Simulation summary

Task: estimate the PBEsol+DMFT result for Pt3Ni4Cu in I4/mmm.
Answer: largest screened d-shell local moment in the paramagnetic phase 0.333 μB, max. d-shell μ_inst 1.051 μB and m*/m_band 1.752

Task: estimate the PBEsol+DMFT result for Fe7Co in R-3m.
Answer: largest screened d-shell local moment in the paramagnetic phase 1.896 μB and max. d-shell μ_inst 2.393 μB

Q: What does PBEsol+DMFT give for Ta2NbRe4 in C2/m?
A: The largest screened d-shell local moment in the paramagnetic phase is 0.000 μB, the max. d-shell μ_inst is 1.691 μB and the m*/m_band is 1.010.

Task: estimate the PBEsol+DMFT result for La2CuO4 in I4/mmm (using the Gd2CuO4 cell parameters).
Answer: largest screened d-shell local moment in the paramagnetic phase 0.154 μB, max. d-shell μ_inst 0.757 μB and m*/m_band 1.590

Q: What does PBEsol+DMFT give for VCrMnGe in F-43m?
A: The largest screened d-shell local moment in the paramagnetic phase is 0.805 μB, the max. d-shell μ_inst is 2.134 μB and the m*/m_band is 1.803.

Task: estimate the PBEsol+DMFT result for NiPtO3 in R-3.
Answer: largest screened d-shell local moment in the paramagnetic phase 1.856 μB and max. d-shell μ_inst 1.905 μB

Task: estimate the PBEsol+DMFT result for MnAu6Ag2 in C2/m (-1.2% biaxial strain in the (100) plane).
Answer: largest screened d-shell local moment in the paramagnetic phase 3.924 μB and max. d-shell μ_inst 4.002 μB

Q: What does PBEsol+DMFT give for La3ZrIr2Rh2 in P4mm?
A: The largest screened d-shell local moment in the paramagnetic phase is 0.082 μB, the max. d-shell μ_inst is 1.209 μB and the m*/m_band is 1.040.

Task: estimate the PBEsol+DMFT result for La3FeSn in P4mm.
Answer: largest screened d-shell local moment in the paramagnetic phase 0.183 μB, max. d-shell μ_inst 1.679 μB and m*/m_band 1.100

Q: What does PBEsol+DMFT give for HfRuIn5 in P4/mmm?
A: The largest screened d-shell local moment in the paramagnetic phase is 0.085 μB, the max. d-shell μ_inst is 1.417 μB and the m*/m_band is 1.065.

Q: What does PBEsol+DMFT give for Pd4Ag in R-3m (ε_[11-20] = +1%, uniaxial)?
A: The largest screened d-shell local moment in the paramagnetic phase is 0.156 μB, the max. d-shell μ_inst is 0.744 μB and the m*/m_band is 1.273.

Q: What does PBEsol+DMFT give for ordered Ta0.25Nb0.75Co2Al in Pm-3m?
A: The largest screened d-shell local moment in the paramagnetic phase is 0.531 μB, the max. d-shell μ_inst is 1.704 μB and the m*/m_band is 1.980.

Task: estimate the PBEsol+DMFT result for TiNb2TaC4 in P2/m.
Answer: largest screened d-shell local moment in the paramagnetic phase 0.053 μB, max. d-shell μ_inst 1.653 μB and m*/m_band 1.050

Q: What does PBEsol+DMFT give for HfCoSi in Pnma (strained +5.4% in shear between [001] and [100])?
A: The largest screened d-shell local moment in the paramagnetic phase is 0.166 μB, the max. d-shell μ_inst is 1.404 μB and the m*/m_band is 1.209.

Q: What does PBEsol+DMFT give for Mg2MnN3 in P-1 (ε_[001] = -3%, uniaxial)?
A: The largest screened d-shell local moment in the paramagnetic phase is 0.825 μB, the max. d-shell μ_inst is 1.950 μB and the m*/m_band is 2.288.

Task: estimate the PBEsol+DMFT result for Y2NiO4 in I4/mmm (using the La2NiO4 cell parameters).
Answer: largest screened d-shell local moment in the paramagnetic phase 1.833 μB and max. d-shell μ_inst 1.884 μB

Task: estimate the PBEsol+DMFT result for Cu3NiAl6 in Amm2.
Answer: largest screened d-shell local moment in the paramagnetic phase 0.036 μB, max. d-shell μ_inst 0.943 μB and m*/m_band 1.034

Q: What does PBEsol+DMFT give for Nb2VS4Te2 in P3m1?
A: The largest screened d-shell local moment in the paramagnetic phase is 0.812 μB, the max. d-shell μ_inst is 2.022 μB and the m*/m_band is 1.437.

Q: What does PBEsol+DMFT give for Mn6SiC2F6 in P-31m?
A: The largest screened d-shell local moment in the paramagnetic phase is 4.175 μB and the max. d-shell μ_inst is 4.287 μB.

Q: What does PBEsol+DMFT give for RuCo3Ag in R3m?
A: The largest screened d-shell local moment in the paramagnetic phase is 1.258 μB, the max. d-shell μ_inst is 1.759 μB and the m*/m_band is 2.851.

Q: What does PBEsol+DMFT give for YRuO3 in Pnma?
A: The largest screened d-shell local moment in the paramagnetic phase is 0.817 μB, the max. d-shell μ_inst is 1.416 μB and the m*/m_band is 3.385.

Q: What does PBEsol+DMFT give for Mn3Si in Pm-3m (using the Mn3Ge cell parameters)?
A: The largest screened d-shell local moment in the paramagnetic phase is 2.824 μB and the max. d-shell μ_inst is 3.193 μB.

Q: What does PBEsol+DMFT give for CoAg2CuIn2 in P3m1?
A: The largest screened d-shell local moment in the paramagnetic phase is 1.257 μB, the max. d-shell μ_inst is 1.682 μB and the m*/m_band is 3.574.

Q: What does PBEsol+DMFT give for CoSn2 in I4/mcm ((100)-plane biaxial strain: +0.8%)?
A: The largest screened d-shell local moment in the paramagnetic phase is 0.195 μB, the max. d-shell μ_inst is 1.397 μB and the m*/m_band is 1.369.

Task: estimate the PBEsol+DMFT result for orthorhombic SrCuO2 (strained +2.25% in shear between [001] and [100]).
Answer: largest screened d-shell local moment in the paramagnetic phase 0.797 μB and max. d-shell μ_inst 0.923 μB

Q: What does PBEsol+DMFT give for MnFeAu4Zn2 in P4/mmm?
A: The largest screened d-shell local moment in the paramagnetic phase is 3.717 μB and the max. d-shell μ_inst is 3.808 μB.

Q: What does PBEsol+DMFT give for CoI3 in C2/m?
A: The largest screened d-shell local moment in the paramagnetic phase is 0.054 μB and the max. d-shell μ_inst is 1.291 μB.

Task: estimate the PBEsol+DMFT result for CrRh3 in Pm-3m (uniaxial ε_[111] = +3.6%, ε⊥ = 0).
Answer: largest screened d-shell local moment in the paramagnetic phase 2.332 μB and max. d-shell μ_inst 3.043 μB

Task: estimate the PBEsol+DMFT result for FeRhAg in P4/nmm (remark: not the ground state).
Answer: largest screened d-shell local moment in the paramagnetic phase 2.437 μB and max. d-shell μ_inst 2.719 μB

Q: What does PBEsol+DMFT give for PtNi3Si2 in P-6m2?
A: The largest screened d-shell local moment in the paramagnetic phase is 0.091 μB, the max. d-shell μ_inst is 0.991 μB and the m*/m_band is 1.315.

Task: estimate the PBEsol+DMFT result for Mn4Co8SnPb3 in Pm-3m (-0.8% uniaxial strain along [001]).
Answer: largest screened d-shell local moment in the paramagnetic phase 3.623 μB and max. d-shell μ_inst 3.755 μB

Q: What does PBEsol+DMFT give for ScCr4C4 in I4/m (at 6 GPa)?
A: The largest screened d-shell local moment in the paramagnetic phase is 0.247 μB, the max. d-shell μ_inst is 1.860 μB and the m*/m_band is 1.246.